rev-vdW-DF2 gives monoclinic SrSbSeF [#12] a density of 5.27 g/cm³ and a states at Fermi level of 0.01 per eV per atom. DFT (r2SCAN) predicts that tetragonal NaCuSe [#129] has a density of 4.90 g/cm³, an energy above competing phases of 41 meV/atom and a cohesive energy of 3.22 eV/atom. r2SCAN+rVV10 gives monoclinic Rb2Ge2O5 [#9] a density of 3.96 g/cm³, an energy above competing phases of 24 meV/atom and a cohesive energy of 4.61 eV/atom. DFT (r2SCAN) predicts that tetragonal BeB2S4 [#121] has a density of 2.70 g/cm³ and a cohesive energy of 4.61 eV/atom. DFT (r2SCAN) gives Ga2Te3 [Cc] a density of 5.37 g/cm³, an energy above competing phases of 7 meV/atom and a cohesive energy of 2.89 eV/atom. Measurements on Ga2Te3 (F-43m) find a cohesive energy of 3.04 eV per atom (heats of formation). Measurements on Ga2Te3 (zinc blende, F-43m) find a density of 5.57 g/cm³. DFT (r2SCAN) predicts that orthorhombic ordered Rb2Mg0.5Zn0.5O2 [#23] has a density of 4.36 g/cm³, an energy above competing phases of 33 meV/atom and a cohesive energy of 3.38 eV/atom. DFT (r2SCAN) gives wurtzite-stannite CZTS a density of 4.60 g/cm³, an energy above competing phases of 10 meV/atom and a cohesive energy of 3.61 eV/atom. Measurements on Cu2ZnSnS4 (tetragonal) find a density of 4.49 g/cm³ (directly measured). DFT (r2SCAN) gives monoclinic ScHO [#14] a density of 3.10 g/cm³, an energy above competing phases of 50 meV/atom and a cohesive energy of 5.43 eV/atom. DFT (r2SCAN) gives monoclinic Sm4PdO7 [#12] a density of 8.05 g/cm³ and an energy above competing phases of 35 meV/atom. DFT (r2SCAN) gives Li2TlBi3F16 [P2] a density of 6.40 g/cm³, an energy above competing phases of 42 meV/atom and a cohesive energy of 3.62 eV/atom. r2SCAN+rVV10 gives rhombohedral Ca2ThSb2I2 [#166] a density of 5.32 g/cm³, an energy above competing phases of 9 meV/atom and a cohesive energy of 4.23 eV/atom. r2SCAN+rVV10 gives tetragonal Rb3AuPb4 [#115] a density of 6.45 g/cm³, an energy above competing phases of 34 meV/atom and a states at Fermi level of 0.09 per eV per atom. DFT (r2SCAN) gives monoclinic Hg3Ge3Si5O17 [#5] a density of 4.47 g/cm³, an energy above competing phases of 32 meV/atom and a cohesive energy of 5.23 eV/atom. DFT (PBEsol) gives monoclinic SrCdZnO3 [#9] a density of 5.57 g/cm³. DFT (PBEsol) gives tetragonal Rb2CdIn4As [#129] a density of 5.65 g/cm³ and a states at Fermi level of 0.30 per eV per atom. DFT (r2SCAN) predicts that LaLuO3 [Pnma] has a density of 8.21 g/cm³, an energy above competing phases of -12 meV/atom and a cohesive energy of 7.14 eV/atom. r2SCAN+rVV10 gives rhombohedral NbHSe2 [#160] a density of 6.16 g/cm³, an energy above competing phases of -59 meV/atom and a cohesive energy of 4.51 eV/atom. r2SCAN+rVV10 predicts that defect chalcopyrite mercury gallium selenide [#82] has a density of 6.10 g/cm³, an energy above competing phases of -28 meV/atom and a cohesive energy of 3.11 eV/atom. Measurements on HgGa2Se4 (I-4) find a density of 6.18 g/cm³ (defect chalcopyrite). DFT (r2SCAN) predicts that tetragonal Tl4SnTe2Se [#108] has a density of 8.09 g/cm³, an energy above competing phases of 23 meV/atom and a cohesive energy of 2.69 eV/atom. DFT (r2SCAN) predicts that monoclinic tristrontium uranate [#14] has a density of 6.13 g/cm³, an energy above competing phases of 6 meV/atom and a cohesive energy of 6.14 eV/atom. r2SCAN+rVV10 gives monoclinic CuSe2Cl [#14] a density of 4.58 g/cm³, an energy above competing phases of -24 meV/atom and a cohesive energy of 3.09 eV/atom. DFT (r2SCAN) gives tetragonal RaCu6Sn2 [#123] a density of 7.87 g/cm³, an energy above competing phases of 141 meV/atom, a cohesive energy of 3.55 eV/atom and a states at Fermi level of 0.33 per eV per atom. DFT (r2SCAN) gives ThCr2Si2-type BaRu2As2 [#139] a density of 7.57 g/cm³, an energy above competing phases of -157 meV/atom, a cohesive energy of 4.89 eV/atom and a states at Fermi level of 0.34 per eV per atom. vdW-DF-cx predicts that orthorhombic ordered Sr0.5Ca0.5CuO2 [#38] has a density of 4.99 g/cm³, an energy above competing phases of 48 meV/atom and a states at Fermi level of 0.18 per eV per atom. DFT (r2SCAN) gives tetragonal sodium tetrachloropalladate [#123] a density of 2.91 g/cm³ and an energy above competing phases of 23 meV/atom. r2SCAN+rVV10 gives orthorhombic K2ZrS3 [#36] a density of 2.58 g/cm³ and a cohesive energy of 4.56 eV/atom. r2SCAN+rVV10 predicts that antifluorite potassium telluride has a density of 2.55 g/cm³, an energy above competing phases of -159 meV/atom and a cohesive energy of 2.65 eV/atom. Experimentally, it has a density of 2.52 g/cm³ (fluorite, pycnometric) and a cohesive energy of 2.52 eV per atom (heats of formation). DFT (r2SCAN) gives α-lithium metaborate a density of 2.24 g/cm³, an energy above competing phases of 16 meV/atom and a cohesive energy of 5.91 eV/atom. In the lab, it shows a density of 2.18 g/cm³. DFT (r2SCAN) gives tetragonal ScGa3Al2 [#99] a density of 5.12 g/cm³, an energy above competing phases of 18 meV/atom, a cohesive energy of 3.61 eV/atom and a states at Fermi level of 0.34 per eV per atom. DFT (r2SCAN) predicts that trigonal ScZrInN [#164] has a density of 6.34 g/cm³, a cohesive energy of 5.50 eV/atom and a states at Fermi level of 0.591 per eV per atom. DFT (r2SCAN) gives hexagonal HoMgAu [#189] a density of 9.66 g/cm³, an energy above competing phases of -49 meV/atom and a states at Fermi level of 0.66 per eV per atom. DFT (PBEsol) gives cubic LiLa2Pb [#225] a density of 6.97 g/cm³ and a states at Fermi level of 0.86 per eV per atom.